First-principles data

Q: What does Meep, on r2SCAN give for HfN5Y4 [C2/m, #12]?
A: The wire grid polarizer contrast ratio at 365 nm is 12.1 dB and the WGP transmission T (λ = 365 nm) is 75 %.

Q: What does Meep, on r2SCAN give for Ho3STl [Pnma, #62]?
A: The wire grid polarizer contrast ratio at 365 nm is 16.7 dB and the WGP transmission T (λ = 365 nm) is 64 %.